Mo(110) (clean surface), Zr atom (bonded to 4 N) of intact adsorbed Zr(NEtMe)4, coverage 0.65 per nm² by RPBE ΔSCF on r²SCAN+rVV10 geometries (remark: its lab check passed, but had no case like this; its calibration, in a metal, may not carry over; less sure for a transition metal in a compound) → Zr 3d5/2 binding energy (referenced to the Fermi level, calibrated to one measured line) 179.93 eV
a (100) superlattice of anatase TiO2 and SiO2, 3 and 1 cation planes in turn, stress-free, space group Pmma, the ideal anatase cell's axes by PBEsol on r²SCAN+rVV10 geometries (remark: not checked against measurements) → ⟨Z*aa⟩ of Ti 5.85 e, average Born effective charge of Ti along the b axis 6.55 e, avg. Ti Born effective charge (BEC, cc component) 5.35 e, ⟨Z*aa⟩ of Si 4.99 e, average Born effective charge of Si along the b axis 3.99 e, avg. Si Born effective charge (BEC, cc component) 4.37 e
rutile TiO2 with 1 B for Ti and 1 F for O in 16 formula units, lowest arrangement found, stress-free, space group P1 by r²SCAN+rVV10 (remark: not checked against measurements; the rutile cell can't hold a distortion that may lower it) → effective coordination number (ECoN) of B 3, maximum displacement d_max of B from its ideal site 1.13 Å, maximum displacement d_max of O from its ideal site 0.31 Å, maximum displacement d_max of F from its ideal site 0.21 Å
slab of Ge(110) whose top-layer atoms are each capped with one H, etch step (*Ge)(*GeH)2GeF + HCl(g) → (*GeH)2GeClF + *GeH (HCl breaking the Ge-Ge back bond), 1.36 nm² cell by transition-state theory on HSE06-D3(BJ)//r²SCAN+rVV10 (remark: r2SCAN+rVV10 missed its lab check on barriers) → log10 reaction rate (s⁻¹ per free site, from gas, 1 Torr, 25 °C) -22.8, log10 reaction rate (s⁻¹ per free site, from gas, 1 Torr, 250 °C) -11.6, log10 reaction rate (s⁻¹ per free site, from gas, 1 Torr, 600 °C) -5.5, log₁₀ of the surface reaction rate constant k (s⁻¹) from the adsorbed state at 25 °C -18.6, log₁₀ of the surface reaction rate constant k (s⁻¹) from the adsorbed state at 250 °C -5.3, log₁₀ of the surface reaction rate constant k (s⁻¹) from the adsorbed state at 600 °C 1.8
In2O3 in the amorphous phase, H atom (neighbours In at 1.90 Å (which has 4 O), In at 2.04 Å (5 O); nearest O at 2.57 and 2.64 Å) at interstitial H (charge -1; as H on metal; nearest metals In at 1.9 Å, In at 2.0 Å, In at 2.8 Å, In at 3.0 Å and In at 3.3 Å) by r²SCAN (remark: such values missed their lab check, which had only other elements; a learned potential made the glass; usually not the lowest form at this charge) → C_Q(²H) 0.055 MHz, EFG tensor asymmetry 0.14
niobium diboride in P6/mmm, hexagonal, vacancy-assisted Pt migration, on Nb's site, paired with a vacancy of Nb by optB86b-vdW on r²SCAN geometries (remark: not checked against measurements; activation energies built on it missed their lab check) → migration energy in the (001) plane 4.94 eV, upper limit on the migration energy for diffusion in all three dimensions 7.67 eV, E_saddle,max (solute hops) − E_min (solute–vacancy pair) 0.51 eV
bulk GaAs (F-43m) in which 3.12% of the gallium sites are occupied by scandium (impurity density 6.9×10²⁰ cm⁻³), periodic array of neutral dopants, at the undoped r2SCAN lattice, no spin-orbit coupling by HSE06 on r²SCAN geometries (remark: not checked against measurements) → CB velocity ratio (doped/undoped, corrected for zone folding, at the EF expected for 1 e⁻ per dopant) 0.89, Bloch character of the unfolded conduction band at the filling level for one electron per dopant atom 86 %, projection of the conduction band onto Sc atoms at the Fermi energy for one electron per dopant atom 5.2 %, fraction of the conduction band on the replaced host atom prior to doping, at the filling level for one electron per dopant 1.9 %
zinc oxide, N–N complex (N_O–N_O), charge -1, Cs symmetry, atom: the defect's N with the shorter distance to its nearest Zn, with 4 Zn as neighbours by r²SCAN → largest wavenumber from the one-atom partial Hessian (rest of the lattice frozen) 571 cm⁻¹, Einstein wavenumber along the intermediate principal axis (all other atoms fixed) 561 cm⁻¹, single-atom vibrational frequency in the softest direction with all other atoms frozen 494 cm⁻¹
amorphous HfO2 with 6.7 OH per nm², C atom (bonded to 2 H, N and C; one of 2 alike) of intact adsorbed HNEt2, coverage 0.84 per nm² by r²SCAN on r²SCAN+rVV10 geometries (remark: one small patch, and a learned potential made the glass) → Bader charge on C in the ground state 0.34 e, Bader charge on C in the core-hole state, including the charge of the hole -0.79 e, Bader electrons gained by the adsorbate upon core-hole creation (overestimates the charge transfer) 0.12
Ga3AlP4 in P-43m, cubic, Ge replacing Ga (Ge_Ga), an ordered alloy by DD-RSH-CAM (remark: this charge state isn't settled) → shortest Ge–P bond length, q = +1 2.34 Å, magnitude of the Ge displacement from its lattice site for defect charge +1 0.01 Å, shortest Ge–P bond length, q = 0 2.37 Å, magnitude of the Ge displacement from its lattice site for defect charge 0 0.02 Å
W(C2H5)Br4* fragmentation step giving WBr4* + C2H5* on an W(110) slab by harmonic transition-state theory on optB88-vdW//rev-vdW-DF2 (remark: the same calculation in rev-vdW-DF2 missed its lab check on barriers; only an estimate, as no saddle converged; a reactant or product has no intact minimum) → log10 of the reverse rate constant in s⁻¹ at 300 °C, per site at unit coverages -1.0
amorphous InZnO_x (In/Zn = 5/1), In atom (bonded to 5 O; 3.08 Å from the defect) at interstitial H (charge +1; as a hydroxyl; nearest metals In at 2.6 Å, In at 2.8 Å, In at 2.9 Å, In at 2.9 Å and In at 3.1 Å) by r²SCAN (remark: such values missed their lab check, which had only other elements; a learned potential made the glass) → QCC C_Q for In-115 -160 MHz, EFG tensor asymmetry 0.49
Si0.5Ge0.5(100)-(2×1):H, one H per dimer atom, with an Cl areal density of 4.9 nm⁻² replacing H, recoil ejection of Cl from the surface, kick along the outward normal to the Cl atom, which has 1 Cl-Ge bond to the surface and is outermost, 1.22 nm² cell at 0 K by r²SCAN molecular dynamics (remark: not checked against measurements) → estimated outward kinetic energy of the ejected Cl atom after a recoil of 3.997 eV 0.09 eV, estimated outward kinetic energy of the ejected Cl atom after a recoil of 5.309 eV 1.54 eV
α-Al2O3(1-102) hydroxylated to 4.1 terminal OH and 4.1 bridging OH per nm², etch step *Al + *OH + HF(g) + NH3(g) → *Al-F + H2O(g) + NH3(g) (HF turning OH into H2O, with NH3 as the proton's relay), 1.22 nm² cell by RPBE//r²SCAN+rVV10 (remark: not checked against measurements; a barrierless path may exist; a higher saddle may lie on the way; the saddle covers only a later part of the step) → energy barrier measured from the path's initial state 0.35 eV, energy of the transition state with respect to the infinitely separated reactants -1.42 eV
unmodified iridium (111), ordered monolayer of the alcohol C8H18O (R-OH → RO* + ½ H2, R = octyl), 3.93 molecules per nm², 1 per cell by rev-vdW-DF2 (remark: this kind of calculation missed its lab check; such changes were mostly too negative) → WF shift vs. uncoated substrate -1.24 eV
(0001)-oriented wurtzite Zn0.67Mg0.33O between short-circuited aluminum-terminated CoAl(001) electrodes, 8 cation planes thick, ordered alloy with zigzag chains of the rarer cation, CsCl-type CoAl strained to fit the film, single domain by PBEsol on r²SCAN+rVV10 geometries (remark: the same calculation in HSE06 missed its lab check; an interface reacted; sensitive to the k-mesh; carriers spilled into the film in r2SCAN+rVV10, so barriers and fields reflect a pinned band edge, not the interface) → electron Schottky barrier height with polarization pointing away from the interface -0.48 eV, electron Schottky barrier height with polarization pointing toward the interface -0.69 eV, hole barrier height for polarization directed away from the interface 2.10 eV, hole Schottky barrier height with polarization pointing toward the interface 2.32 eV
wurtzite BeO in P63mc, interstitial B, charge +3, no free-carrier scattering, averaged over directions by r²SCAN + T-matrix and Boltzmann transport (remark: this method missed its lab check on dopants that give free carriers; the defect's scattering is probably a little low) → lattice contribution to the thermal conductivity at 300 K with 1 × 10¹⁷ defects per cm³ 353 W/(m·K), κL at 300 K with 1 × 10¹⁸ defects/cm³ 346 W/(m·K), κ_lat(300 K) at a defect concentration of 1×10¹⁹ cm⁻³ 291 W/(m·K), κph (T = 300 K, N_def = 1 × 10²⁰ cm⁻³) 143 W/(m·K), 300 K lattice thermal conductivity at a defect density of 1E21 cm-3 50.8 W/(m·K)
first transition state in the aqueous cleavage of the Si-O bond of Si(OSiH3)(CH3)2-OSiH3 (a cluster model of a low-k organosilicate) by F⁻ with NH4⁺, 3 further explicit waters, etchant at 1 mol/L, its parts already together, associative path; at this point: Si-F forms by ωB97M-V/SMD//B3LYP-D4 → Wiberg bond index (WBI) for the Si-O bond to the departing group 0.67, q_IAO(central Si) 1.68 e, IAO-derived partial atomic charge on the O being displaced -0.99 e, WBI of the forming Si–F bond 0.23
zinc-blende GaSb in F-43m, interstitial H, charge -1, no free-carrier scattering, 1e20 defects/cm³ by r²SCAN + T-matrix and Boltzmann transport (remark: this method missed its lab check on dopants that give free carriers; the defect's scattering is probably a little low) → mean defect-induced phonon scattering rate at 0.5 THz 0.098 ns⁻¹, mean defect-induced phonon scattering rate at 1 THz 2.9 ns⁻¹, mean defect-induced phonon scattering rate at 1.5 THz 48 ns⁻¹, mean defect-induced phonon scattering rate at 2 THz 51 ns⁻¹, mean defect-induced phonon scattering rate at 3 THz 37 ns⁻¹
molybdenum disilicide in I4/mmm, tetragonal, P_i diffusion, on the way P takes a site of Si and pushes that atom out, at the highest saddle for diffusion in three dimensions, P next to 2 Si and 4 Mo, host Si displaced off the lattice sites by r²SCAN (remark: rough, from a coarse k-mesh) → relaxation volume ΔV_rel 24.4 Å³
IGZO in P2/m, monoclinic, Li–Si complex (Li_Zn–Si_Ga), with its cations ordered, net spin 1 μB at charge +1 and 0 μB at charge 0 by DD-r²SCAN (remark: such values missed their lab check) → effective harmonic phonon energy of the q = +1 potential energy curve in the +1/0 configuration coordinate diagram 26 meV, E_rel (q = 0, from the q = +1 geometry) 1.53 eV, Huang–Rhys factor in charge state 0, starting from the geometry of charge state +1 45, effective harmonic phonon energy of the q = 0 potential energy curve in the +1/0 configuration coordinate diagram 31 meV, 0 K emission peak width (FWHM) for capture of a CBM electron by the +1 charge state 0.48 eV
In0.5Ga0.5As(110) surface carrying 5.5 adsorbed chlorine atoms per nm², with no adsorbates beforehand, 1.46 nm² cell by r²SCAN+rVV10 (remark: a rebuilt layer, which a real surface needn't reach; the alloy is an ordered stand-in) → ⟨q_Bader⟩ of added Cl with 1 Ga and 1 In neighbours -0.60 e, mean d(Cl–In) for added Cl coordinated to 1 Ga and 1 In 2.588 Å, mean Ga–Cl bond length for added Cl bonded to 1 Ga and 1 In 2.332 Å
FeAl in Pm-3m, in shear on (110) along [001], other stresses relaxed by RPBE (remark: the same calculation in r2SCAN missed its lab check; in r2SCAN an instability sets in before the peak) → theoretical shear strength at the first true-stress peak 20.1 GPa
amorphous In-Ga oxide (In:Ga = 1:1), In atom (with a share of the trapped electrons; neighbours O at 2.07, 2.17, 2.48 and 2.62 Å; nearest metal In at 2.73 Å; 2.67 Å from the defect) at interstitial H (charge -1; as a hydroxyl; nearest metals Ga at 2.4 Å, Ga at 2.6 Å, Ga at 2.6 Å, In at 2.7 Å and In at 3.4 Å) by r²SCAN (remark: not checked against measurements; a learned potential made the glass; metals trap two of the electrons, and in HSE06 such forms are almost never as stable as charge +1; without the cell's charged background, about 0.2 eV higher per unit of positive charge; with the core hole its sign may differ) → initial-state ΔBE(In 1s) vs. the In mean in the defect-free film 0.33 eV, defect-induced initial-state shift in the In 1s binding energy of the same atom 0.33 eV
the reaction Al(CH3CH(CH2)CH3)2(N(CH3)2)* → Al(CH3CH(CH2)CH3)(N(CH3)2)* + CH3CH(CH2)CH3* on Al-terminated D023-ZrAl3(110) by harmonic transition-state theory on rev-vdW-DF2 (remark: this method missed its lab check on barriers; no saddle was found on the path) → log10 k_fwd (s⁻¹) at 200 °C 11.3, log10 k_fwd (s⁻¹) at 300 °C 11.6, log10 k_fwd (s⁻¹) at 400 °C 11.8, log10 of the reverse rate constant in s⁻¹ at 300 °C, per site at unit coverages 7.0, reactive sticking coefficient at 300 °C (log10) 0.0
a-InGaZnO (In:Ga:Zn = 3:2:1), Zn atom (neighbours O at 2.00, 2.05, 2.06 and 2.07 Å; H at 1.71 Å; nearest metal In at 3.08 Å; 1.71 Å from the defect) at an O vacancy with one H 2.9 Å away (charge -1; as H on metal; the missing O was bonded to 1 In, 1 Ga and 2 Zn; the metals nearest to the vacant site are Ga at 1.7 Å, In at 1.9 Å, Zn at 2.2 Å, Zn at 2.3 Å and In at 3.6 Å) by HSE06 on r²SCAN geometries (remark: such values missed their lab check; a learned potential made the glass; it may ionize in a larger cell; metals trap two of the electrons, and in HSE06 such forms are almost never as stable as charge +1) → C_Q (e²qQ/h) of ⁶⁷Zn 17.8 MHz, EFG tensor asymmetry 0.47
amorphous InGaO_x (In/Ga = 1/5), Ga atom (bonded to 3 O and 1 H; to 4 O without the defect; 1.68 Å from the defect) at an O vacancy holding two H (charge 0; as two H on metals; the missing O was bonded to 3 Ga; nearest metals Ga at 1.9 Å, Ga at 2.0 Å, Ga at 2.1 Å, Ga at 3.7 Å and Ga at 3.9 Å) by r²SCAN (remark: such values missed their lab check; a learned potential made the glass) → ⁷¹Ga C_Q -23.5 MHz, EFG tensor asymmetry 0.62
near-surface diffusion of P deeper into Si/Ti-terminated TiSi(210), axes b < c < a, 1.0 P atoms/nm², from its most stable site on the surface to that up to 2.15 Å deep by BEEF-vdW on rescaled rev-vdW-DF2 geometries (remark: not checked against measurements; a lower route may have been missed; the saddle leads to a state with a displaced host atom) → overall activation energy (no ZPE) 2.98 eV
the reaction SiH4* → SiH3* + H* on Ru(0001) precovered with 3.1 Me-amd per nm², 1.59 nm² cell, Me-amd: N,N'-dimethylacetamidinate by optB88-vdW//rev-vdW-DF2 (remark: the same calculation in rev-vdW-DF2 missed its lab check on clean surfaces' barriers; an adsorbed state may be short-lived; it may split as it lands) → ETS − EIS, with the adsorbed reactant as initial state 0.00 eV
gaseous MoCl2Br2, name: dibromodichloromolybdenum by binary-encounter-Bethe (BEB) theory on G0W0 levels//ωB97X-D3(BJ) (remark: not checked against measurements) → 10 eV total electron ionisation (EI) cross-section 0.137 Å², 12 eV total electron ionisation (EI) cross-section 0.700 Å², 15 eV total electron ionisation (EI) cross-section 3.69 Å², 20 eV total electron ionisation (EI) cross-section 8.87 Å², 30 eV total electron ionisation (EI) cross-section 15.1 Å², 50 eV total electron ionisation (EI) cross-section 19.5 Å²
beta-gallium(III) oxide, Ca–In complex (Ca_Ga–In_Ga), charge -1, on the Ga site with 6 O at 1.94 to 2.07 Å by r²SCAN → Ga Bader charge (mean of 2 atoms, 4.1 Å from defect centre) 2.00 e
wurtzite GaN in P63mc, Mn on Ga's site next to a vacancy of Ga, charge +2, spin 5/2, about Cs symmetry, nucleus: Ga with 4 N at 1.92 to 2.00 Å, 3.17 Å from the atom with the most spin, mean of 2 alike by PBEsol on HSE06 geometries (remark: a state with opposed spins is lower; the ground state is unsure; not a gapped ground state in this method) → e²qQ/h for ⁶⁹Ga 26.2 MHz, N↑ − N↓ in the atom's Voronoi cell 0.012 electrons